Calculated properties

SiO2 (Ibam), P on Si's site / the study of a defect (r2SCAN, against HSE06's band edges) / ΔEf of the defect at midgap under optimal growth conditions for its formation: 0.27 eV / ΔHf of the defect at EF = E_VBM + Eg/2 on its energetically preferred site, in its most favorable growth limit: 0.27 eV
rhombohedral Ti₁₁RhB₂₄ (R3̄m) / DFT-r2SCAN / net magnetization: 0.00 μB per atom
pyrochlore cadmium pyrotantalate / r2SCAN+rVV10 / crystallographic density Dx: 8.34 g/cm3 / signed distance to the hull of all other phases (positive above): -25 meV per atom / E_coh per atom: 6.08 eV per atom
trigonal ZrNb₂C₂ (P3̄m1) / DFT-r2SCAN / formation energy per atom: -0.68 eV per atom